Calculated properties

[DFT (r2SCAN)] Au3Ca2Sr (P4/mmm, #123), (1 1 0)-oriented surface, t_film = 10.3 Å: average nearest-neighbour interatomic distance = 3.019 angstrom, vertical distance between the film's topmost and bottommost nuclei = 8.247 angstrom, shortest interatomic contact = 2.961 angstrom
[DFT (PBEsol)] Ir5MoTi4 (P4/mmm, #123), (1 1 0)-oriented surface, t_film = 4.0 Å (remark: doubtful): electronic density of states near the Fermi level (within about 0.2 eV) = 0.902 states/eV per atom
[DFT (r2SCAN)] Ag5Cu4 (Fmmm, #69), (0 1 0)-oriented surface, t_film = 4.0 Å: electronic density of states near the Fermi level (within about 0.2 eV) = 0.333 states/eV per atom
[DFT (PBEsol)] InPd3 (Pm-3m, #221), point defect W_{In}, substituted fraction x = 1/8: substitution energy = 0.39 eV
[rev-vdW-DF2] MoReS2Se2 (Pm): atomic volume = 19.0 Å³ per atom
[r2SCAN+rVV10] H2ILa (R-3m, #166): atomic volume = 20.8 Å³ per atom
[r2SCAN+SOC] AgMg6Pt2 (P-3m1, #164), (10-10)-oriented surface, t_film = 4.0 Å: electron work function = 3.13 eV
[DFT (r2SCAN)] BiNiTe (P3m1, #156): calculated energy band gap = 0.00 eV
[DFT (PBEsol)] 4H-CSi, point defect Ag_{Si} (site 1 of 2), 6.25% Ag doping: largest single-site spin moment (m_max) = 0.159 Bohr magnetons
[DFT (r2SCAN)] Cu2GaMn (Fm-3m, #225): electronic density of states near the Fermi level (within about 0.2 eV) = 0.290 states/eV per atom, mean Fermi speed = 8.570 10⁵ m/s, spin polarization near EF = -5.99 %, largest single-site spin moment (m_max) = 3.806 Bohr magnetons
[DFT (PBEsol)] Ge2In3Mg3Ni (P-62m, #189), (10-10)-oriented surface, t_film = 6.3 Å: surface formation energy = 0.74 J m-2
[hybrid DFT (HSE06)] MnNi5 (P-62m, #189), (10-10)-oriented surface, t_film = 7.4 Å: net magnetic moment μ = 1.40 μB per atom
[DFT (PBEsol)] CoSiGe (F-43m): electronic density of states near the Fermi level (within about 0.4 eV) = 0.420 states/eV per atom, excess enthalpy over a mechanical mixture of Fm-3m CoSi2 and Fm-3m CoGe2 = 46.35 meV/atom
[HISS+SOC] Sr2RuH6 (Fm-3m), (110) surface, 10.6 Å film: calculated minimum direct band gap = 3.443 eV
[HSE12s] cubic Br6IrK2, neutral point defect K_{i}, calculated in a cell of 36 atoms: electronic density of states near the Fermi level (within about 0.4 eV) = 0.602 states/eV per atom
[PET-MAD-S 1.6 (machine-learned potential)] AlF6K2 (P-3m1, #164): formation energy per atom = -3.11 eV atom⁻¹
[DFT-LDA] AsP3 (R3), neutral P interstitial, 36-atom cell: calculated E_gap (HOMO-LUMO) = 0.000 eV
[DFT (r2SCAN)] InGa3Al2AsSb5 (P1): formation energy per atom = -0.26 eV atom⁻¹
[PBEsol+DMFT] Cu3Rh3S8 (R-3m, #166), neutral point defect V_{S} (next to 2 Cu and 2 Rh), calculated in a cell of 28 atoms: largest paramagnetic-state d-shell local moment at long times = 0.069 Bohr magnetons, largest equal-time local magnetic moment of any d shell = 1.219 Bohr magnetons
[r2SCAN+SOC] Sc2Te3 (P-1, #2), point defect Hf_{Sc} (site 2 of 5), substituted fraction x = 1/16 (remark: doubtful: it includes the strain energy of another functional's geometry): substitution energy = 1.43 eV
[r2SCAN+SOC] TlCdAsBr6 (P312), (11-20) surface, 10.4 Å film (remark: doubtful: it includes the strain energy of another functional's geometry): surface formation energy = 0.12 J m-2
[DFT (PBEsol)] GeTi2 (P4/nmm, #129), (0 0 1)-oriented surface, t_film = 14.2 Å: electron work function = 3.74 eV
[r2SCAN+D3(BJ)-ATM] AuLaPdSn2 (P2_1/m, #11): calculated energy band gap = 0.00 eV
[OFR2] C5Hf4Ta (R-3m, #166), neutral point defect V_{C} (site 1 of 3), 30-site supercell, all Δμ = 0 relative to the elemental phases (remark: doubtful: it includes the strain energy of another functional's geometry): ΔEf = 1.71 eV